{"formula": "monoclinic Cd₃PFI₂", "sg": "#6", "xc": "GGA-PBEsol", "mean distance from the F site to its 3 nearest neighbours [Å]": 2.356}